[scalar-relativistic LDA] two-atom system of uncharged Ga and Ag in free space, lowest electronic state found, relative to the separate atoms (remark: not checked against measurements): pair potential V(r) at r = 2.2 Å = -2.488 eV
[scalar-relativistic Hartree-Fock] an isolated pair of neutral Y and Mo atoms, lowest electronic state found, relative to the separate atoms (remark: not checked against measurements): pair potential V(r) at r = 1.3 Å = 52.60 eV, pair potential V(r) at r = 1.4 Å = 34.23 eV, pair potential V(r) at r = 1.5 Å = 22.50 eV, pair potential V(r) at r = 1.6 Å = 14.79 eV, pair potential V(r) at r = 1.8 Å = 6.826 eV, pair potential V(r) at r = 2 Å = 3.701 eV
[scalar-relativistic ωB97M-V] two-atom system of uncharged K and Tc in free space, lowest electronic state found, relative to the separate atoms (remark: not checked against measurements): pair potential V(r) at r = 1.2 Å = 50.95 eV, pair potential V(r) at r = 1.3 Å = 34.10 eV, pair potential V(r) at r = 1.4 Å = 22.62 eV, pair potential V(r) at r = 1.5 Å = 14.70 eV, pair potential V(r) at r = 1.6 Å = 9.424 eV, pair potential V(r) at r = 1.8 Å = 3.877 eV
[scalar-relativistic CCSD(T)] two-atom system of uncharged Ca and Te in free space, lowest electronic state found, relative to the separate atoms (remark: not checked against measurements): pair potential V(r) at r = 1.2 Å = 85.88 eV, pair potential V(r) at r = 1.3 Å = 59.02 eV, pair potential V(r) at r = 1.4 Å = 40.40 eV, pair potential V(r) at r = 1.5 Å = 28.00 eV, pair potential V(r) at r = 1.6 Å = 19.52 eV, pair potential V(r) at r = 1.8 Å = 8.741 eV
[scalar-relativistic LDA] two-atom system of uncharged Na and Ar in free space, lowest electronic state found, relative to the separate atoms (remark: not checked against measurements): pair potential V(r) at r = 0.125 Å = 10057.2 eV, pair potential V(r) at r = 0.15 Å = 7384.5 eV, pair potential V(r) at r = 0.2 Å = 4307.5 eV, pair potential V(r) at r = 0.25 Å = 2704.1 eV, pair potential V(r) at r = 0.3 Å = 1810.3 eV, pair potential V(r) at r = 0.35 Å = 1284.1 eV
[scalar-relativistic ωB97M-V] an isolated pair of neutral H and N atoms, lowest electronic state found, relative to the separate atoms (remark: not checked against measurements): pair potential V(r) at r = 0.25 Å = 140.2 eV, pair potential V(r) at r = 0.3 Å = 94.62 eV, pair potential V(r) at r = 0.35 Å = 64.47 eV, pair potential V(r) at r = 0.4 Å = 43.91 eV, pair potential V(r) at r = 0.45 Å = 29.63 eV, pair potential V(r) at r = 0.5 Å = 19.58 eV
[scalar-relativistic LDA] an isolated pair of neutral Y and Pt atoms, lowest electronic state found, relative to the separate atoms (remark: not checked against measurements; lacks spin-orbit coupling, which matters here): pair potential V(r) at r = 1.8 Å = -2.496 eV, pair potential V(r) at r = 2 Å = -5.962 eV
[scalar-relativistic r2SCAN] two-atom system of uncharged Ti and Rb in free space, lowest electronic state found, relative to the separate atoms (remark: not checked against measurements; r2SCAN's free Ti atom has a configuration that isn't the lowest in CCSD(T)): pair potential V(r) at r = 1 Å = 131.6 eV, pair potential V(r) at r = 1.1 Å = 87.84 eV, pair potential V(r) at r = 1.2 Å = 59.57 eV, pair potential V(r) at r = 1.3 Å = 40.55 eV, pair potential V(r) at r = 1.4 Å = 27.66 eV, pair potential V(r) at r = 1.5 Å = 18.88 eV
[scalar-relativistic LDA] two-atom system of uncharged Zn and Pb in free space, lowest electronic state found, relative to the separate atoms (remark: not checked against measurements): pair potential V(r) at r = 0.35 Å = 8549.1 eV, pair potential V(r) at r = 0.4 Å = 5876.7 eV, pair potential V(r) at r = 0.45 Å = 4158.7 eV, pair potential V(r) at r = 0.5 Å = 2980.0 eV, pair potential V(r) at r = 0.6 Å = 1569.5 eV, pair potential V(r) at r = 0.7 Å = 881.7 eV
[scalar-relativistic MP2] two-atom system of uncharged B and Nb in free space, lowest electronic state found, relative to the separate atoms (remark: not checked against measurements): pair potential V(r) at r = 0.125 Å = 9542.6 eV, pair potential V(r) at r = 0.15 Å = 6889.8 eV, pair potential V(r) at r = 0.2 Å = 4021.4 eV, pair potential V(r) at r = 0.25 Å = 2612.4 eV, pair potential V(r) at r = 0.3 Å = 1767.6 eV, pair potential V(r) at r = 0.35 Å = 1215.6 eV
[scalar-relativistic MP2] two-atom system of uncharged H and Ti in free space, lowest electronic state found, relative to the separate atoms (remark: not checked against measurements): pair potential V(r) at r = 0.05 Å = 4496.9 eV, pair potential V(r) at r = 0.07 Å = 2869.3 eV, pair potential V(r) at r = 0.1 Å = 1712.0 eV, pair potential V(r) at r = 0.125 Å = 1213.5 eV, pair potential V(r) at r = 0.15 Å = 906.8 eV, pair potential V(r) at r = 0.2 Å = 560.6 eV
[scalar-relativistic MP2] two-atom system of uncharged Kr and Rh in free space, lowest electronic state found, relative to the separate atoms (remark: not checked against measurements): pair potential V(r) at r = 0.45 Å = 3346.2 eV, pair potential V(r) at r = 0.5 Å = 2385.9 eV, pair potential V(r) at r = 0.6 Å = 1314.7 eV, pair potential V(r) at r = 0.7 Å = 786.4 eV, pair potential V(r) at r = 0.8 Å = 487.2 eV, pair potential V(r) at r = 0.9 Å = 301.8 eV